Crystal & System & Theory & Remark & First-neighbour distance of the Ir atom [Å] \\
\hline
an extra Ir atom in amorphous SiOₓ with x = 1.5 & charge +3, mean over cells' lowest sites & DFT (r2SCAN) & this method missed its lab check; the glass is a bond-switching model & 2.22 \\
an extra Ir atom in amorphous ZrSiO4 & charge +1, mean over cells' lowest sites & DFT (r2SCAN) & this method missed its lab check; a learned potential made the glass & 2.04 \\
additional iridium atom in the amorphous SrTiO$_{3}$ matrix & charge state q = -1, lowest-energy site per supercell, averaged over supercells & DFT (r2SCAN) & this method missed its lab check; a learned potential made the glass & 1.96 \\
additional iridium atom in the amorphous Sc$_{2}$O$_{3}$ matrix & charge state q = 0, lowest-energy site per supercell, averaged over supercells & DFT (r2SCAN) & this method missed its lab check; a learned potential made the glass & 1.98 \\